HSE06 on r2SCAN geometries predicts that an O atom (bonded to 1 In, 1 Ga and 2 Zn; 3.32 Å from the defect) at interstitial H (charge +1; as a hydroxyl; nearest metals In at 2.6 Å, Zn at 2.7 Å, In at 2.7 Å, Ga at 2.7 Å and In at 3.0 Å) in In-Ga-Zn oxide (amorphous, 2:1:2 metal atomic ratio) (remark: such values missed their lab check; a learned potential made the glass; the sign means little, as η is near 1) has a ¹⁷O C_Q of 3.89 MHz.